Computed values

La$_{2}$SrO$_{3}$S (space group R3m, No. 160) was studied in HSE06, where its calculated band gap equals 4.09 eV.
Within HSE06, CsLa3SnTe3 (space group P2/m) is found to have a calculated band gap of 0.00 eV.
Ta$_{2}$La$_{9}$PoO$_{21}$ (space group P1, No. 1) was studied in r2SCANh, where its calculated band gap equals 3.36 eV.
spinel Mn$_{3}$MgLi$_{2}$O$_{8}$ was studied in r2SCAN, where its calculated band gap equals 2.35 eV.
Within r2SCAN, NbMn2Co4Sn4 (space group P4/mmm) is found to have a calculated band gap of 0.00 eV.
Within DD-r2SCANH with spin-orbit coupling, MgTe6O13 (space group R-3) is found to have a calculated band gap of 4.90 eV.
PdAgF$_{6}$ (space group P$\bar{1}$, No. 2) was studied in r2SCAN, where its calculated band gap equals 0.61 eV.
Within HSE06, TaHfN$_{3}$ (space group R3c, No. 161) is found to have a calculated band gap of 2.78 eV.
Within r2SCAN, NaLa(O2)2 (space group I41/amd) is found to have a calculated band gap of 3.59 eV.
PbBi$_{3}$Ge$_{5}$O$_{18}$As (space group P1, No. 1) was studied in HSE06, where its calculated band gap equals 3.16 eV.
Within r2SCAN, ordered BaHf$_{0.5}$Ti$_{0.5}$O$_{3}$ (space group Fm$\bar{3}$m, No. 225) is found to have a calculated band gap of 2.88 eV. As measured, BaHf0.5Ti0.5O3 (alloy, amorphous) has an optical gap of 4.6 eV (film, spectroscopic ellipsometry).
Within DD-RSH-CAM, Ca5Mg4N6 (space group C2/m) is found to have a calculated band gap of 3.25 eV.